Calculated properties

According to r2SCAN, HfRhPtIn (space group I-4m2) has a DOS at EF with SOC of 0.18 per eV per atom. At the r2SCAN level, Ga4AuLa (space group P21/m) shows a DOS at EF with SOC of 0.36 per eV per atom. According to r2SCAN, CuAcLaS4 (space group P21/m) has a DOS at EF with SOC of 0.09 per eV per atom. At the r²SCAN+rVV10 level, Pt2Ba3Sb4 (space group C2/m) shows a DOS at EF with SOC of 0.38 per eV per atom.